With r2SCAN Berry phase and orbital centroids, we obtain for C-doped h-BN with dopants on B sites (0,0), (0,1), (0,2), (1,2) and N sites (-1,-1), (0,-1), (0,0), (0,1) a Stark difference dipole of 24.5 D.